Formula  Space group  Case  Functional  Calculated smallest direct gap [eV]
WMoS4  -  sheet, +1.5% biaxial strain in its plane  GLLB-SC  2.229
Sb2Se2Te  R-3m  -  GW (G₀W₀@PBE)  0.312